Computed values

| compound | space group | functional | average distance from the W site to its 6 nearest neighbors [Å] |
|---|---|---|---|
| ordered WSe1.25Te0.75 | Pm | r2SCAN+D3(BJ) | 2.602 |